| formula | system | functional | remark | stable charge state q at E_F = E_V (GaN) [e] | lowest-energy charge state with the Fermi level at the GaN CBM [e] |
|---|---|---|---|---|---|
| an N dangling bond (backed by three Ga) with S in place of the N near the interface of SiO2 on the polar faces of GaN | 1.0 Å into the GaN from interface 2, the N face, (000-1), of GaN against SiO2 | HISS | one site in one model; shallow levels aren't counted; the defect moves or rebonds away from this site | 2 | 0.00 |
| •Ga≡N3 defect near the Al₂SiO₅/GaN(0001) interface | 0.8 Å into the GaN from interface 1, the Ga face, (0001), of GaN against Al2SiO5 | DFT (r2SCAN) | one site in one model; shallow levels aren't counted | 1 | 0.00 |
| N vacancy close to the Si₃N₄/GaN interface for the two polar orientations of GaN | 1.5 Å into the amorphous Si3N4 from interface 1, the Ga face, (0001), of GaN against Si3N4, at a site bonded to 1 Ga + 2 Si | HISS | one site in one model; shallow levels aren't counted; the defect moves or rebonds away from this site | 1 | -1 |
| an O vacancy near the interface of Al2O3 on GaN(0001) | 4.8 Å into the amorphous Al2O3 from interface 1, the Ga face, (0001), of GaN against Al2O3, at a site bonded to 3 Al | DFT (r2SCAN) | one site in one model; shallow levels aren't counted; a lower structure may be missing | 2 | 0.00 |
| an N vacancy near the interface of pseudomorphic Al0.25Ga0.75N on GaN(0001) | 6.2 Å into the GaN from interface 2, the N face, (000-1), of GaN against Al0.25Ga0.75N, at a site bonded to 4 Ga | hybrid DFT (HSE06) | one site in one model; shallow levels aren't counted | 3 | -1 |